With r²SCAN with semicore states, we obtain for an O atom (bonded to 1 In, 1 Ga and 1 Zn at 1.82 to 2.18 Å) in amorphous InGaZnO4 of low density (5.53 g/cm³) (defect-free, quenched sample 8) (remark: such values missed their lab check; a learned potential made the glass) a ¹⁷O quadrupole coupling C_Q (eQV_zz/h) of 4.43 MHz.